DFT results

* NH2-terminated α-cristobalite SiO2(101) (4.9 NH2/nm²), band of the rock of CH2 bonded to C and N (mixed with the rock of CH3 bonded to C; rock of CH3 bonded to N; the higher in wavenumber of 2 such; one mode per cell) at the reacting site after the step N-H* + Hf(NEtMe)4 → N-Hf(NEtMe)3* + HNEtMe, 1.6 nm² surface cell: r2SCAN+rVV10 (remark: such values missed their lab check in r2SCAN+rVV10; one of several forms of this termination; the product may have lower forms) harmonic wavenumber 1164 cm-1